compound, space group, case, method, remark, result
Sr2Sc2Bi2S(100) surface, I4/mmm, 7.3 Å film, r²SCAN, -, D(E) averaged from about 0.2 eV below to about 0.2 eV above EF 0.707 states/eV per atom
YNiZn3, P21/m, -, HISS, -, theoretical energy band gap 0.00 eV
ordered Mg0.5Cd0.25Zn0.25Te(11-20) surface, R3m, 6.7 Å film, GGA-PBEsol, -, E_vac − E_CBM 3.60 eV
RbAuSeS2(110) surface, C2/c, 10.9 Å film, MS0, doubtful: it includes the strain energy of another functional's geometry, surface energy σ 0.12 J m-2